DFT results

harmonic transition-state theory on RPBE//rev-vdW-DF2 gives the reaction Cu(hfac)(vtms)* → Cu(hfac)* + vtms* on Cu(111) (hfac: hexafluoroacetylacetonate, vtms: vinyltrimethylsilane, SiC5H12) (remark: only an estimate, as no saddle converged) a log10 of the reverse rate coefficient in s⁻¹ per surface site at 300 °C, for unit coverages of the reacting species of 1.7 and a log10 of the reactive sticking coefficient at 300 °C of -24.3.
harmonic transition-state theory on rev-vdW-DF2 predicts that the reaction SiHN(C(CH3)(NCH(CH3)2))(CH(CH3)2)* → SiN(C(CH3)(NCH(CH3)2))(CH(CH3)2)* + H* on Ni/Si-terminated NiSi(010) (axes b < a < c) (remark: this method missed its lab check on barriers; the surface itself rearranges) has a log10 of the reverse rate coefficient in s⁻¹ per surface site at 300 °C, for unit coverages of the reacting species of 3.6.
harmonic transition-state theory on r2SCAN+rVV10//rev-vdW-DF2 gives the reaction MoH2Cp2* + O* → MoH2(Cp)* + cyclo[CH(O)CHCHCHCH]* on Mo(321) (remark: the same calculation in rev-vdW-DF2 missed its lab check on barriers; the path's real top is probably higher; only an estimate, as no saddle converged) a log10 of the reverse rate coefficient in s⁻¹ per surface site at 300 °C, for unit coverages of the reacting species of -6.2.
harmonic transition-state theory on optB88-vdW//rev-vdW-DF2 gives the reaction Si3H8* → SiH3SiHSiH3* + H* on Si-terminated IrSi(011) (axes b < a < c) precovered with 5.1 F per nm² (1.57 nm² cell) (remark: the same calculation in rev-vdW-DF2 missed its lab check on clean surfaces' barriers; a bond is so stretched that an adsorbate may be little more than its pieces; an adsorbed state may be short-lived; the saddle is mainly another motion than the bond's breaking) a log10 of the reverse rate coefficient in s⁻¹ per surface site at 300 °C, for unit coverages of the reacting species of 0.7.
harmonic transition-state theory on r2SCAN+rVV10//rev-vdW-DF2 predicts that the elementary step HI* → H* + I* on F/Ir(111) (F precoverage 13.6 nm⁻²) (cell cross-section 1.03 nm^2) (remark: the same calculation in rev-vdW-DF2 missed its lab check on clean surfaces' barriers) has a log10 of the reverse rate coefficient in s⁻¹ per surface site at 300 °C, for unit coverages of the reacting species of 6.1.
harmonic transition-state theory on optB88-vdW//rev-vdW-DF2 predicts that the reaction Sc(CH3)Cp2* → ScCp2* + CH3* on Al/Sc-terminated Al3Sc(111) (remark: the same calculation in rev-vdW-DF2 missed its lab check on barriers) has a log10 of the reverse rate coefficient in s⁻¹ per surface site at 300 °C, for unit coverages of the reacting species of 9.4.
harmonic transition-state theory on RPBE//rev-vdW-DF2 gives the elementary step CH3F* + * → CH3* + F* on Rh(100) (remark: a lower path, on which other bonds change too, may exist) a log10 of the reverse rate coefficient in s⁻¹ per surface site at 300 °C, for unit coverages of the reacting species of -3.2 and a log10 of the reactive sticking coefficient at 300 °C of -16.0.
harmonic transition-state theory on r2SCAN+rVV10//rev-vdW-DF2 predicts that the reaction RuCp2* + O* → Ru(cyclo[CCHCHCHCH])(Cp)* + OH* on Ru(0001) (remark: the same calculation in rev-vdW-DF2 missed its lab check on barriers; an adsorbate's ring lies on the surface, and has nearly left its metal) has a log10 of the reverse rate coefficient in s⁻¹ per surface site at 300 °C, for unit coverages of the reacting species of -10.5.
harmonic transition-state theory on rev-vdW-DF2 predicts that the formation of SiClI* and an adsorbed iodine atom from SiClI2* on silicon-terminated C49-type TiSi2(021) (Miller indices for a < c < b) (remark: this method missed its lab check on barriers; the surface itself rearranges; further bonds break past the saddle) has a log10 of the reverse rate coefficient in s⁻¹ per surface site at 300 °C, for unit coverages of the reacting species of 6.0.
harmonic transition-state theory on RPBE//rev-vdW-DF2 gives the reaction Si3H8* + Cl* → SiH3SiH2SiH2* + HCl* on Co/Si-terminated CoSi(100) precovered with 8.5 Cl per nm² (1.17 nm² cell) (remark: the surface itself rearranges; the layer rearranges into a higher form than its reference, and a lower one may exist; the barrier may be too high, as the path starts above the reactants' lowest state) a log10 of the reverse rate coefficient in s⁻¹ per surface site at 300 °C, for unit coverages of the reacting species of -8.6.
harmonic transition-state theory on RPBE//rev-vdW-DF2 gives the reaction Ru(chd)* → Ru(cyclo[CH2CHCHCHCHCH])* + H* on Al/Ru-terminated RuAl(110) (chd: 1,3-cyclohexadiene) (remark: an adsorbate's ring lies on the surface, and has nearly left its metal; the barrier may be too low, as DFT didn't follow the whole path) a log10 of the reverse rate coefficient in s⁻¹ per surface site at 300 °C, for unit coverages of the reacting species of 9.8.
harmonic transition-state theory on rev-vdW-DF2 gives the reaction HCl* → Cl* + H* on Si-terminated NbSi2(10-12) precovered with 13.7 O per nm² (1.53 nm² cell) (remark: this method missed its lab check on clean surfaces' barriers; the surface itself rearranges; the layer rearranges into a lower form than its reference; the layer has a lower arrangement that the search missed; counts from the reactant's rearranged layer; the top may be too high, as its layer is in a higher form than the reactant's; may include a further rebuilding of the surface; a lower path, on which other bonds change too, may exist; no saddle, as the path falls straight to the products) a log10 of the reverse rate coefficient in s⁻¹ per surface site at 300 °C, for unit coverages of the reacting species of -6.6.